Simulation summary

At the RPBE at r²SCAN's lattice level, V(Y)–H(i) in cubic yttrium oxide (defect charge -2, C1 point symmetry) shows a H-O bond distance at the defect site of 0.982 Å and a H···O distance from the defect H atom to the nearest acceptor it points toward of 2.167 Å.